{"formula": "Cu Σ5(310) GB + 2 O_i (sites 1, 2) + C_i (site 3)", "xc": "LDA (VASP, on a learned potential's structure, mesh ang: 40)", "average segregation energy per defect [eV]": -0.982, "GB energy [J/m2]": -1.35}
{"formula": "(202̄1) GB in Ru with B inserted in interstice 1", "xc": "PET-MAD (a learned potential)", "average segregation energy per defect [eV]": -1.45, "GB energy [J/m2]": -0.143, "grain boundary expansion [Å]": 0.270}
{"formula": "Σ5(310) Cu GB co-doped with C (interstitial position 1) and S (compact substitutional position)", "xc": "PET-MAD (a learned potential)", "average segregation energy per defect [eV]": -0.326, "GB energy [J/m2]": 0.429, "grain boundary expansion [Å]": 1.08}
{"formula": "(101̄3) GB in Ru with C inserted in interstice 1", "xc": "LDA (Quantum ESPRESSO, on a learned potential's structure)", "average segregation energy per defect [eV]": -1.19, "GB energy [J/m2]": 0.0105}
{"formula": "Σ5(310) CSL boundary in Co (configuration 2) decorated with interstitial P in void 1 and interstitial B in void 2", "xc": "PET-OMATPES (a learned potential)", "average segregation energy per defect [eV]": -1.43, "GB energy [J/m2]": -0.57, "grain boundary expansion [Å]": 0.748}
{"formula": "C-decorated Σ7(123) GB in Mo (interstitial position 1)", "xc": "PET-MAD (a learned potential)", "average segregation energy per defect [eV]": -1.54, "grain boundary expansion [Å]": 0.245}
{"formula": "Ru (202̄3) grain boundary with C at interstitial site 3, substitutional S at the loose site and a vacancy at the tight site", "xc": "r2SCAN (our DFT code, on a learned potential's structure, mesh ang: 32)", "average segregation energy per defect [eV]": -1.59, "GB energy [J/m2]": 0.861}
{"formula": "Cu Σ19(116) GB (2× supercell) with C segregated interstitially to sites 1 and 3 and substitutionally to the large-volume site", "xc": "LDA (VASP, on a learned potential's structure)", "average segregation energy per defect [eV]": -0.852}
{"formula": "Σ27(115) grain boundary in Cu with O in hole 1 and S for its roomy atom, in a 2-fold cell", "xc": "PET-MAD (a learned potential)", "average segregation energy per defect [eV]": -0.824, "GB energy [J/m2]": -0.0179, "grain boundary expansion [Å]": 1.08}
{"formula": "Ru (202̄3) GB structure 2 with S_i at site 1", "xc": "PET-MAD (a learned potential)", "average segregation energy per defect [eV]": -1.52, "grain boundary expansion [Å]": 0.483}
{"formula": "a Σ7(123) grain boundary in Mo with its roomy atom taken out and its tight atom taken out", "xc": "r2SCAN (our DFT code, relaxing)", "average segregation energy per defect [eV]": -3.09, "GB energy [J/m2]": 2.03, "grain boundary expansion [Å]": 0.254, "specific resistance AR [fΩ m²]": 0.7472}
{"formula": "Σ11(113) grain boundary in Cu with its roomy atom taken out and its tight atom taken out, in a 4-fold cell", "xc": "PET-MAD (a learned potential)", "average segregation energy per defect [eV]": 0.0335, "GB energy [J/m2]": 1.27, "grain boundary expansion [Å]": 0.593}
{"formula": "S-segregated Σ5(310) GB of Mo (2-fold cell, interstitial position 1)", "xc": "PET-MAD (a learned potential, grain ang: 18, relaxed ang: 13)", "average segregation energy per defect [eV]": -2.66, "grain boundary expansion [Å]": 0.508}
{"formula": "Σ5(210) GB of Co co-doped with P and H at interstitial positions 1 and 3, respectively, with another H replacing Co at the compressed site", "xc": "PET-OMATPES (a learned potential)", "average segregation energy per defect [eV]": -0.451, "GB energy [J/m2]": -0.0725, "grain boundary expansion [Å]": 1.50}
{"formula": "(101̄2) GB in Ru with O inserted in interstice 1", "xc": "r2SCAN (our DFT code, on a learned potential's structure, coarse mesh)", "average segregation energy per defect [eV]": -1.91, "GB energy [J/m2]": -0.801}
{"formula": "a Σ3(111) grain boundary in Mo with O in hole 2 and O in hole 3", "xc": "r2SCAN (our DFT code, relaxing)", "average segregation energy per defect [eV]": -2.24, "grain boundary expansion [Å]": 0.901, "specific resistance AR [fΩ m²]": 1.827}
{"formula": "Σ5(310) Mo GB co-doped with S (interstitial position 1) and C (compact substitutional position)", "xc": "PET-MAD (a learned potential, grain ang: 16, relaxed ang: 11)", "average segregation energy per defect [eV]": -1.56, "GB energy [J/m2]": -1.55, "grain boundary expansion [Å]": 1.36}
{"formula": "a Σ13(134) grain boundary in Ir with H in hole 3 and S for its roomy atom and Si for its tight atom", "xc": "PET-MAD (a learned potential)", "average segregation energy per defect [eV]": -1.17, "GB energy [J/m2]": 0.203, "grain boundary expansion [Å]": 1.19}
{"formula": "Σ5 twist (100) grain boundary in Co, second form, with B in hole 1 and S in hole 2 and B for its roomy atom", "xc": "PET-OMATPES (a learned potential)", "average segregation energy per defect [eV]": -1.64, "GB energy [J/m2]": -0.938, "grain boundary expansion [Å]": 0.989}
{"formula": "Cu Σ17(223) GB with S substituted for Cu at the loose site", "xc": "DFT-r2SCAN", "average segregation energy per defect [eV]": -0.274, "GB energy [J/m2]": 0.554, "grain boundary expansion [Å]": 0.782, "specific resistance AR [fΩ m²]": 0.5101}
{"formula": "Σ5(310) grain boundary in Co, second form, with its roomy atom taken out, in a 2-fold cell", "xc": "PET-MAD (a learned potential)", "average segregation energy per defect [eV]": -2.48, "GB energy [J/m2]": 1.53, "grain boundary expansion [Å]": 0.129}
{"formula": "Σ17(530) grain boundary in W with S at interstitial site 1 and Cl at the tight substitutional site", "xc": "PET-MAD (a learned potential)", "average segregation energy per defect [eV]": -2.98, "GB energy [J/m2]": -0.799, "grain boundary expansion [Å]": 1.37}
{"formula": "Σ = 19 (116) boundary in tungsten with one boron atom in each of interstices 1 and 2", "xc": "PET-MAD (a learned potential)", "average segregation energy per defect [eV]": -3.11, "GB energy [J/m2]": -0.788, "grain boundary expansion [Å]": 0.466}
{"formula": "S-decorated Σ7(123) GB in W (interstitial position 1)", "xc": "r2SCAN (VASP, on a learned potential's structure, mesh ang: 32)", "average segregation energy per defect [eV]": -3.47}